DFT results

At the r²SCAN level, the Mg-Pt-Zn compound MgPt2Zn4 (P42/mnm) shows a magnetization M of 0.00 μB/atom.
According to GGA-PBEsol, niobium vanadium indium carbide (NbVInC) (P63mc) has a magnetization M of 0.00 μB/atom.
At the r²SCAN level, Hf2ZrO (P63/mmc) shows a magnetization M of 0.00 μB/atom.
At the r²SCAN level, the Fe-Co-Al compound Fe2CoAl (Pmmm) shows a magnetization M of 1.57 μB/atom.
At the r²SCAN+rVV10 level, Bi3Se2Te2 (C2/m) shows a magnetization M of 0.00 μB/atom.
At the r²SCAN+rVV10 level, GaLiO6Si2 clinopyroxene (C2/c) shows a magnetization M of 0.00 μB/atom.
At the r²SCAN level, calcium magnesium hydride (Ca3MgH2) (Cmcm) (remark: the magnetic order is undecided) shows a magnetization M of 0.03 μB/atom.
According to r²SCAN, Mg2MnGa3 (R-3m) has a magnetization M of 0.00 μB/atom.
According to r²SCAN+U, bismuth iron oxide (Bi3FeO7) (P21) has a magnetization M of 0.00 μB/atom.
At the r²SCAN level, the Gd-Ni-In compound Gd2Ni2In (Cmmm) shows a magnetization M of 0.00 μB/atom.
At the r²SCAN level, brownmillerite In2O5Sr2 (Ima2) shows a magnetization M of 0.00 μB/atom.
According to r²SCAN+rVV10, hafnium nickel arsenide (Hf2NiAs) (P21/m) has a magnetization M of 0.00 μB/atom.
At the GGA-PBEsol level, L21 Cu2ErIn (remark: 4f moments left out) shows a magnetization M of 0.00 μB/atom.
At the HSE level, indium tantalum oxide (In3TaO7) (P-1) shows a magnetization M of 0.00 μB/atom.
According to r²SCAN+rVV10, Cu2HgSSiTe3 (Cm) has a magnetization M of 0.00 μB/atom.
At the r²SCAN level, galaxite (Al2MnO4) shows a magnetization M of 0.00 μB/atom.
At the r²SCAN level, orthorhombic perovskite CdO3Sn shows a magnetization M of 0.00 μB/atom.
According to r²SCANh, LiNb7O12 (P21/c) has a magnetization M of 0.00 μB/atom.
According to r²SCAN, the Zr-In-Al compound Zr3In2Al (P4/mmm) has a magnetization M of 0.00 μB/atom.
According to r²SCAN+rVV10, RbSc(SO4)2 (P-3m1) has a magnetization M of 0.00 μB/atom.
According to r²SCAN+U, Zn2MnTa2O8 (C2/c) has a magnetization M of 0.00 μB/atom.
According to HSEsol, ordered Mg0.5Hg0.5Te (R3m) has a magnetization M of 0.00 μB/atom.
According to r²SCAN, BrKO3 (R3m) has a magnetization M of 0.00 μB/atom.
At the r²SCAN level, Al2NP (I-42d) shows a magnetization M of 0.00 μB/atom.